Computed values

Compound; Space group; System; Theory; Remark; Electron effective mass m* [m0]
MgCdZn4O6; Cm; -; PBE+D3(BJ); -; 0.15
orthorhombic ordered Sn0.25Ge0.5Si0.25O2; Cmm2; -; r²SCAN; -; 0.28
monoclinic AuSbV2O7; C2; +1.5% (001) biaxial strain; LDA+U; doubtful; 1.94
rhombohedral Ca2F3Cl; R3m; pressure: 6 GPa; GGA-PBE; -; 0.64
monoclinic ordered Ga0.5In1.5O3; Cm; under biaxial strain of +2.4% in the (001) plane, other dimensions fixed; LDA; -; 0.15
Hg3SO6; P3121; -1.2% biaxial strain in the (0001) plane; r²SCAN+D3(BJ); -; 0.37
orthorhombic RuTeSe; Pmn2_1; -; WC; -; 0.75
rhombohedral ordered ZnSn0.5Si0.5O3; R3; +1.6% (0001) biaxial strain; PBE+D3(BJ); -; 0.24